Calculations on monoclinic Au3AlSbBi in P21/m, monoclinic with MACE-MPA-0 (machine-learned potential) yield a GH of 11.79 GPa, a VRH-averaged elastic modulus E of 32.89 GPa, a Poisson's ratio (Voigt–Reuss–Hill average) of 0.394, a polycrystalline longitudinal sound velocity of 2.415 km/s, a S-wave velocity of the polycrystalline material of 1.009 km/s and a θD^el of 120.1 K. Calculations on orthorhombic Co8InGeAl6 in Fmmm, orthorhombic with MACE-MPA-0 (machine-learned potential) yield a GH of 94.93 GPa, a VRH-averaged elastic modulus E of 242.2 GPa, a Poisson's ratio (Voigt–Reuss–Hill average) of 0.276, a polycrystalline longitudinal sound velocity of 6.592 km/s, a S-wave velocity of the polycrystalline material of 3.668 km/s and a θD^el of 530.1 K. With SevenNet-0 (machine-learned potential), we obtain for L12 Cu3Ag a GH of 36.71 GPa, a VRH-averaged elastic modulus E of 99.74 GPa, a c11 of 145.4 GPa, a c12 of 103.5 GPa, a c44 of 53.46 GPa and a Poisson's ratio (Voigt–Reuss–Hill average) of 0.358. With LDA+SOC, we obtain for Cs2AgAuS2 in P-6m2 a GH of 15.18 GPa, a VRH-averaged elastic modulus E of 41.07 GPa, a c11 of 84.82 GPa, a c12 of 66.63 GPa, a c13 of 20.89 GPa and a c33 of 58.59 GPa. With Stillinger-Weber (force field), we obtain for trigonal Hg4Zn4Se7Te in P3m1, trigonal a GH of 21.35 GPa, a VRH-averaged elastic modulus E of 57.11 GPa, a c11 of 96.40 GPa, a c12 of 47.32 GPa, a c13 of 39.60 GPa and a c33 of 83.88 GPa. Calculations on tetragonal CrPd9Au2 in I4/mmm, tetragonal (I4/mmm order with 67% unlike pairs) with MACE-MPA-0 (machine-learned potential) yield a GH of 50.30 GPa, a VRH-averaged elastic modulus E of 135.1 GPa, a highest Γ-point phonon frequency of the simulation cell of 203.1 cm⁻¹, a ΔE relative to the P4/mmm configuration of 10.67 meV per atom, a Poisson's ratio (Voigt–Reuss–Hill average) of 0.343 and a polycrystalline longitudinal sound velocity of 4.139 km/s. With PBEsol, we obtain for tetragonal Rb2SI4 in I4/mmm, tetragonal a GH of 5.23 GPa, a VRH-averaged elastic modulus E of 13.15 GPa, a c11 of 17.40 GPa, a c12 of 4.55 GPa and a c13 of 5.62 GPa. With MACE-MPA-0 (machine-learned potential), we obtain for orthorhombic Mn5Au in Cmmm, orthorhombic a GH of 57.41 GPa, a VRH-averaged elastic modulus E of 137.2 GPa, a highest Γ-point phonon frequency of the simulation cell of 190.7 cm⁻¹, a Poisson's ratio (Voigt–Reuss–Hill average) of 0.195, a polycrystalline longitudinal sound velocity of 3.874 km/s and a S-wave velocity of the polycrystalline material of 2.384 km/s.